Calculated properties

C49 HfSi2 (space group Cmcm), (001) surface, 7.3 Å film
functional: PET-OMAD-S (machine-learned potential)
surface energy: 1.73 J/m2

tetragonal B2AlN3 (space group I-4m2), (1 0 0) slab, 8.2-Å-thick slab
functional: PET-OMat-S (machine-learned potential)
surface energy: 1.92 J/m2

cubic CoAl3 (space group Pm-3m), (1 1 1) slab, 6.5-Å-thick slab
functional: GGA-PBE
remark: doubtful: it includes the strain energy of another functional's geometry
surface energy: 0.83 J/m2

GaAlNP (space group P3m1), (11-20) surface, 5.3 Å film
functional: GGA-PBE
surface energy: 0.62 J/m2

HfWN2 (space group P-6m2), (11-20) surface, 7.4 Å film
functional: PET-OMAD-S (machine-learned potential)
surface energy: 2.43 J/m2

hexagonal InAl3 (space group P6_3/mmc), (0001) slab, 10.3-Å-thick slab
functional: GGA-PBE
surface energy: 0.56 J/m2

monoclinic NbMoAs2 (space group P2_1/m), (0 1 0) slab, 6.9-Å-thick slab
functional: GGA-PBE
surface energy: 1.57 J/m2

orthorhombic ZnSn2O5 (space group Cmcm), (0 0 1) slab, 10.4-Å-thick slab
functional: GGA-PBE
surface energy: 1.46 J/m2